DFT results

With r2SCAN+rVV10, we obtain for the band of the umbrella of CH3 bonded to Si (3 modes per cell) at the reacting site before the step O-SiMe3* + [AlMe2(OiPr)]2 → O-Al2Me3(OiPr)2* + SiMe4 (earlier: SiMe3(NMe2) binds at O-H and loses NMe2 as HNMe2) on α-cristobalite SiO$_{2}$(101) slab bearing 4.9 single silanols (≡Si-OH) per square nanometer of surface (A$_{cell}$ = 1.6 nm²) (remark: such values missed their lab check in r2SCAN+rVV10) an intensity-weighted mean harmonic frequency of 1272 cm-1 and a ν̃_harm with H replaced by ²H of 1013 cm-1.
With PBEsol at r2SCAN's lattice, we obtain for a hydrogen–yttrium defect pair (H$_{i}$–Y$_{Hf}$) in ferroelectric orthorhombic HfO$_{2}$ (charge 0, C1 symmetry, local vibrational mode: the highest of 2, mainly a stretch of O-H) a harmonic frequency of 3376 cm-1.